Formula  Case  Theory  Remark  Areal density of contacts from the film's Hf to the electrode's Ta [per nm²]  Shortest length of contacts from the film's Hf to the electrode's Ta [Å]  Mean length of contacts from the film's Hf to the electrode's Ta [Å]
shorted metal-ferroelectric-metal structure of Pca2_1 Hf0.5Zr0.5O2(001) with Ta-terminated TaN(111) as top and bottom electrodes  8 cation planes thick, ordered alloy, rock-salt TaN strained to fit the film, abrupt single-domain model, polarization counted from cubic fluorite, with 1/2 N added for each outermost cation at its top interface, polarized away from the top interface, at the interface that the polarization points toward  r2SCAN+rVV10  not checked against measurements; an electrode reconstructed  15.1  2.91  3.35